DFT results

Within r2SCAN+U+rVV10, triclinic VI2·2H2O [P-1] is found to have a conduction-band effective mass of 2.20 m_0. triclinic C11H18N2O3S2 [P-1] was studied in r2SCAN+rVV10, where its conduction-band effective mass equals 2.60 m_0. FrPdF5 [Imma] was studied in r2SCAN meta-GGA, where its conduction-band effective mass equals 1.50 m_0. Within r2SCAN+rVV10, orthorhombic Ba2GeTe4 [Ama2] is found to have a conduction-band effective mass of 0.35 m_0. Within r2SCAN+rVV10, monoclinic HfSeS [P21/m] is found to have a conduction-band effective mass of 0.70 m_0. Within r2SCAN+rVV10, monoclinic Ag3PdCl7 [Cm] is found to have a conduction-band effective mass of 1.20 m_0. Within r2SCAN meta-GGA, tetragonal PdCrSnO6 [P42nm] is found to have a conduction-band effective mass of 10.00 m_0. monoclinic KNbBr6 [C2/c] was studied in r2SCAN+rVV10, where its conduction-band effective mass equals 2.10 m_0. Within r2SCAN meta-GGA, Cs3Bi(PO4)2 [P-3m1] is found to have a conduction-band effective mass of 0.61 m_0. rhombohedral Li4SrP2 [R-3m] was studied in r2SCAN meta-GGA, where its conduction-band effective mass equals 0.46 m_0. monoclinic CsGa(SeO3)2 [C2/m] was studied in r2SCAN meta-GGA, where its conduction-band effective mass equals 4.20 m_0. rhombohedral MnAl2Sb2(PO4)6 [R-3] was studied in r2SCAN+U, where its conduction-band effective mass equals 1.10 m_0.